DFT results

BiTa7O19 (P-6c2) by r²SCAN → valence-band separation E_v1 − E_v2 0.00 eV
Zn5Ag4Cu (P4/mmm) by r²SCAN → Bader partial charge averaged over Cu sites -0.19 e, Bader partial charge averaged over Ag sites -0.28 e, Bader partial charge averaged over Zn sites 0.26 e
NaV2O4 (Pmmn) by r2SCAN+U → elastic tensor component C11 248 GPa, elastic tensor component C12 18.5 GPa, elastic tensor component C13 79.7 GPa, elastic tensor component C22 107 GPa, elastic tensor component C23 24.0 GPa, elastic tensor component C33 269 GPa
GaTb (Cmcm) by r²SCAN → gallium electric field gradient (V_zz) 3.38 ×10²¹ V/m², Ga-site field-gradient asymmetry parameter 0.92, Ga quadrupolar coupling constant C_Q (absolute value) 14.0 MHz, highest Ga NQR frequency 7.93 MHz
TiAl3 (P63/mmc) by r²SCAN → Re ε_r at 633 nm wavelength 2.8, imaginary relative permittivity (2nk) at 633 nm 23
AlYLaSi (Amm2) by r²SCAN → Al 3p orbital occupancy per atom 2.2, centroid of the occupied Al 3p PDOS (E_F = 0) -2.31 eV, Si 3p orbital occupancy per atom 3.1, centroid of the occupied Si 3p PDOS (E_F = 0) -2.44 eV
YCuTe2 (P-421m) by r2SCAN+rVV10 → valence-band separation E_v1 − E_v2 0.00 eV
Ni8P (I4/mmm) by r²SCAN → smallest nickel–nickel separation d_min 2.40 Å, nearest-neighbour bond length d(Ni–P) 2.42 Å